First-principles data

An O atom (neighbours In at 2.09 Å (which has 5 O), In at 2.12 Å (4 O), In at 2.23 Å (6 O), In at 2.47 Å (7 O); 2.52 Å from the defect) at an O vacancy (charge 0; the missing O was bonded to 3 In; nearest metals In at 1.8 Å, In at 1.9 Å, In at 2.5 Å, In at 3.2 Å and Zn at 3.5 Å) in a-In–Ga–Zn–O with cation ratio In:Ga:Zn = 2:1:2 was studied in LAK ΔSCF on r2SCAN geometries (remark: not checked against measurements; a learned potential made the glass), where its O 1s BE shift vs. mean O BE of the defect-free film equals 0.02 eV.

Within r2SCAN molecular dynamics, the recoil ejection of Cl from the surface of Cl/Si(100)-(2×1) (two Cl per dimer, one on each atom) (kick 25° from the outward normal at a random open azimuth to the Cl atom, which has 1 Cl-Si bond to the surface and is outermost, 1.18 nm² cell at 0 K, one trajectory after a recoil of 5.119 eV) is found to have a restoring force on the chlorine atom at t = 12.07 fs of 2.61 eV/Å, a restoring force on the chlorine atom at t = 25.04 fs of 2.08 eV/Å, a restoring force on the chlorine atom at t = 44.82 fs of 1.42 eV/Å, a restoring force on the chlorine atom at t = 67.36 fs of 0.48 eV/Å and a restoring force on the chlorine atom at t = 95.19 fs of 0.16 eV/Å.

Within RPBE//rev-vdW-DF2, the reaction Ta(N(CH3)2)5(NH3)* → Ta(N(CH3)2)5* + NH3* on N-terminated ε-TaN(10-11) (remark: the top lies below the separated reactants or products) is found to have a barrier height from the adsorbed reactant to the transition state of -0.04 eV.

the transition state of the gas-phase ligand exchange Ru(C2H5)Cp(CO)2 + AlCl3 → RuCpCl(CO)2 + Al(C2H5)Cl2 (singlet PES) was studied in ωB97X-D3(BJ), where its distance between the Ru and C atoms of the bond being broken equals 3.19 angstrom, its Mayer bond order for the Ru-C bond being cleaved equals 0.07, its distance between the Al and Cl atoms of the bond being broken equals 2.21 angstrom, its Mayer bond order for the Al-Cl bond being cleaved equals 0.80, its r(Ru–Cl) for the bond being formed equals 3.09 angstrom and its MBO of the forming Ru–Cl bond equals 0.22.

the dissociation of adsorbed CH3OH into adsorbed CH3 and OH on the Si-terminated NiSi2(111) surface was studied in harmonic transition-state theory on optB88-vdW//rev-vdW-DF2 (remark: the same calculation in rev-vdW-DF2 missed its lab check on barriers), where its log10 of the forward rate coefficient in s⁻¹ at 200 °C equals 6.5, its log10 of the forward rate coefficient in s⁻¹ at 300 °C equals 7.8, its log10 of the forward rate coefficient in s⁻¹ at 400 °C equals 8.8, its log10 of the reverse rate constant in s⁻¹ at 300 °C, per site at unit coverages equals -11.8 and its log₁₀ of the surface reaction probability per collision from the gas phase at 300 °C equals -4.4.

Within r2SCAN+rVV10, one Mo atom on free-standing monolayer 1H-MoS2 with Re in place of one Mo (adatom binding site, substrate supercell of 81 atoms) is found to have a HOMO energy referenced to vacuum at the atom-bearing face of -5.01 eV and a LUMO level, with the atom-side vacuum level as zero of -4.32 eV.

the gas-phase reaction ZrCl(NH2)3 → ZrCl(NH2)2 + NH2 was studied in PBE0-D3(BJ) (remark: not checked against measurements), where its bond strength as the dissociation enthalpy at T = 298 K equals 404.8 kJ mol⁻¹ and its ΔS of reaction at T = 298 K and p = 1 bar equals 162 J/(mol K).

an individual Ru ad-atom on Ru(0001) whose topmost layer has one in four atoms replaced by Si was studied in PBEsol (remark: the added element's arrangement is assumed), where its shortest distance to an Si atom at the most stable adsorption site equals 2.26 angstrom, its Δz from the clean surface's topmost atom, at the most stable binding site equals 1.45 angstrom, its Bader charge in the ground-state adsorption site equals -0.42 e and its magnitude of the adatom's Hirshfeld magnetic moment (spin only) at the lowest-energy site equals 0.00 μ_B.

Within PBEsol on HSE06+D3(BJ) geometries, interstitial H (charge +1; 5.9 Å into the amorphous HfO2 from the interface; nearest its centre are H at 0.0 Å, O at 1.0 Å and O at 1.9 Å) in a stack of a-HfO2-coated MoS2 monolayer (remark: atoms' shifts narrowly missed their lab check; one small model of the interface) is found to have a defect-induced O 1s BE shift in the initial-state approximation (one atom, 1.0 Å from the defect center) of 1.24 eV, a defect-induced O 1s BE shift in the initial-state approximation (one atom, 1.9 Å from the defect center) of 0.25 eV, a defect-induced O 1s BE shift in the initial-state approximation (one atom, 2.3 Å from the defect center) of 0.11 eV, an average initial-state Hf 4f BE shift due to the defect for 2 atoms 2.6 Å from its center of 0.45 eV, a defect-induced O 1s BE shift in the initial-state approximation (one atom, 2.7 Å from the defect center) of 0.15 eV and a defect-induced O 1s BE shift in the initial-state approximation (one atom, 2.8 Å from the defect center) of 0.10 eV.

S in place of one Si atom in the top plane of the Si-terminated Mo3Si(110) surface was studied in r2SCAN+rVV10 on rescaled rev-vdW-DF2 geometries (remark: the same calculation in rev-vdW-DF2 missed its lab check on pure metals), where its reaction energy for substituting S for Si, consuming H2S(g) and releasing H2(g) and Si(s) equals -0.98 eV and its energy of segregation from the corresponding site 3.2 Å deep to this site (negative if favorable) equals -3.43 eV.

Within RPBE on rescaled r2SCAN geometries, a free-standing 0.46 nm diameter [111] nanowire of scandium trialuminide (Pm-3m) (7 atoms/cell, cell formula Al5Sc2) (remark: partly reconstructed from the ideal cut; its moments gain little, and may vanish with more k-points) is found to have a maximum magnetic moment per atomic site of 0.00 μ_B.

oxygen vacancy (V_O) in amorphous indium zinc oxide with In:Zn = 1:1 (structure 1, 162 atoms per cell, EF = EC, μ = ½E(O2)) was studied in r2SCAN (remark: a learned potential made the glass; not checked against measurements; corrected for the glass's own relaxation), where its ΔEf(min) + ΔEm(long-range) for charge state +2 equals 2.60 eV.

The reaction Si-C + H2O → Si-OH + H-C of one molecule with one Si-C bond in a-SiBCN (8 at.% H, Si28B24N54C8H10 supercell) (at a typical Si–C linkage of 1.9 Å, target Si bonded to 2 N and 2 C, leaving C to 2 B and 2 Si, with Si–C–X angles of 95°, 115° and 130°) was studied in r2SCAN+rVV10 (remark: this method missed its lab check on reaction energies; the glass is a bond-switching model; other bonds change too; this glass's gap and easiest reactions may be those of defects; the attacked bond doesn't fully break), where its reaction energy relative to the gas-phase molecule and the pristine glass (negative = exothermic) equals 1.59 eV.

the CsCl-type NiAl(110) / S (6.9 atoms/nm²) / CsCl-type NiAl(110) stack (lower layer first, close-packed rows parallel) was studied in PBEsol (remark: the same calculation in r2SCAN missed its lab check; an idealized interface), where its lowest work of separation over all cuts equals 1.38 J/m^2.

Within vdW-DF2, GaMe3 adsorbed on bare Mo(110) (coverage 0.89 per nm², reacted: split into GaCH3 (on Mo) and 2 × CH3 (on Mo), 2 Ga-C bonds opened) (remark: the same calculation in r2SCAN+rVV10 missed its lab check; other products may be lower) is found to have a reactive adsorption energy relative to the gas-phase molecule (negative = exothermic) of -2.18 eV.

An O atom (bonded to 3 Ga; 2.66 Å from the defect) at an O vacancy (charge +2; the missing O was bonded to 3 Ga; nearest metals Ga at 1.8 Å, Ga at 2.2 Å, Ga at 2.4 Å, Ga at 2.4 Å and Ga at 3.2 Å) in amorphous Ga2O3 was studied in r2SCAN (remark: such values missed their lab check; a learned potential made the glass; includes a lasting rearrangement of the glass), where its ¹⁷O C_Q equals 5.85 MHz and its electric-field-gradient (EFG) asymmetry η equals 0.06.